Simulation summary

niggliite (PtSn), neutral Pt-site vacancy, 32-atom cell, Sn-rich / BLYP (remark: doubtful: it includes the strain energy of another functional's geometry) / formation energy -0.22 eV